Computed values

Calculations on Nb$_{\mathrm{Ge}}$ in diamond-cubic Ge with r²SCAN (remark: this charge state isn't settled) yield a distance from the Nb atom to its nearest neighbour, Ge (charge -2) of 2.72 Å and a displacement of the Nb atom from the lattice site (charge -2) of 1.21 Å.